HSE06 run on interstitial O near SiO₂ on polar Al₀.₂₅Ga₀.₇₅N faces, 2.4 Å into the Al0.25Ga0.75N from interface 2, the N face, (000-1), of Al0.25Ga0.75N against SiO2, bonded to 2 Al + 2 Ga at charge +2, bonded to 2 Al + 1 Ga at charge -2 (remark: one site in one model; a metastable level; includes a wider rearrangement of the stack; the defect moves or rebonds away from this site; its depth differs with its charge; this method missed its lab check; includes rebonding) finished: trap energy E_T − E_v in Al₀.₂₅Ga₀.₇₅N band-edge reference, vertical transition +1 → +2 = 0.06 eV, E(q = +2, geometry of q = +1) − E(q = +2, relaxed geometry) = 1.59 eV, ΔQ = (Σ m_i ΔR_i²)^½ between charge states +2 and +1 = 19.1 amu^½ Å
HSE06 run on cubic gallium monoarsenide, Cl_{As} defect, μ_tot(q = +2) = 0 μB, μ_tot(q = +1) = 1 μB (remark: one charge is never the lowest (negative U); such barriers missed their lab check, and real ones can be far lower) finished: electron capture barrier E_b (classical, CCD, initial charge state q = +2) = 0.01 eV